DFT results

trigonal YSc₃In₂N₆ (yttrium scandium indium nitride) [P3m1, trigonal], O substituting for N (site 1 of 6), 1 of 24 replaced
functional: GGA-PBEsol
remark: doubtful
substitutional energy: -3.07 eV

Hf2FeIr2CuGa2 [P-4m2], Zr substituting for Hf, 25% Zr
functional: LDA
DOS within ~0.4 eV of EF: 0.493 states/eV per atom
spin polarisation in the vicinity of the Fermi level: 20.10 %

tetragonal AgZnTe₂ (silver zinc telluride) [I4̄2d, tetragonal], (110) surface, slab thickness = 6.6 Å
functional: r²SCAN
⟨dNN⟩: 2.621 Å
height difference between the highest and lowest nuclei in the film: 5.198 Å
shortest interatomic distance: 2.581 Å

SrMgPd2Ga [I-4m2], (100) surface, 4.2 Å film
functional: r2SCAN+SOC
surface energy: 0.89 J m-2

tetragonal Fe₂PtPdNi₂ intermetallic [P4/mmm, tetragonal], (101) surface, slab thickness = 10.2 Å
functional: HSE
remark: doubtful: it includes the strain energy of another functional's geometry
surface energy: 1.73 J m-2

tetragonal Nb₅Ru intermetallic [P4/mmm, tetragonal], neutral Ru-site vacancy, cell size N_atoms = 24
functional: LDA
DOS within ~0.4 eV of EF: 1.002 states/eV per atom

orthorhombic Ti₄AgIn₃ intermetallic [Fmmm, orthorhombic], Cd substituting for In (next to 4 Ag and 8 Ti), 1 of 12 replaced
functional: HSE
remark: doubtful: it includes the strain energy of another functional's geometry
substitutional energy: 0.72 eV

(100) tetragonal CaRu₂GeAs surface [I4mm, tetragonal], slab thickness = 4.2 Å
functional: vdW-DF3-opt2
DOS within ~0.2 eV of EF: 1.022 states/eV per atom